Calculated properties

[DFT (r2SCAN)] AlBNP [Pmc2_1], germanium on the boron site, substituted fraction x = 1/8: calculated max. energy gap near E_F = 0.804 eV, calculated occupied-unoccupied gap = 0.000 eV
[DFT (r2SCAN)] BaAg2VS4 [I222], (010) face, film 10.5 angstroms in thickness: WF = 4.99 eV
[SG4] Sc4RhPd2Au [R-3m]: density of electronic states g(E) within roughly 0.4 eV on either side of the Fermi level = 0.662 states/eV per atom
[BLYP] moly disilicide (MoSi2) [Pnma], (001) face, film 4.2 angstroms in thickness: WF = 3.52 eV [observed: MoSi2 (I4/mmm): work function 4.73 eV]
[r²SCAN+SOC] lanthanum aluminum oxide (LaAlO3) [Imma], indium on the aluminum site, substituted fraction x = 1/12: substitution energy = 5.34 eV
[r²SCAN+D3(BJ)] AgZn4In [F-43m], Cd substituting for Zn, 1 in 16 (remark: doubtful): substitution energy = 0.19 eV
[DFT (LDA)] BaPdI4O12 [P1], tin on the iodine site (site 3 of 4), x_Sn = 25%: M_tot per cell = 1 μ_B, highest spin moment of any atom = 0.403 μ_B
[v2-sregTM] ZrPtGe [Pnma]: density of electronic states g(E) within roughly 0.4 eV on either side of the Fermi level = 0.281 states/eV per atom
[MS-B86bl] Au4In5Sn3 [I-42m], Hg substituting for In (site 3 of 3), 20% Hg: density of electronic states g(E) within roughly 0.4 eV on either side of the Fermi level = 0.318 states/eV per atom
[MGGAC] Tl2InN3O6 [C2]: hole effective mass (harmonic mean over directions) = 1.690 mₑ
[DFT (r2SCAN)] Nb14WPt [Cmmm], neutral vacant niobium site (site 2 of 6), supercell of 32 atoms: density of electronic states g(E) within roughly 0.4 eV on either side of the Fermi level = 0.974 states/eV per atom
[HISS] Ru2AgCu3 [Amm2]: calculated bandgap = 0.00 eV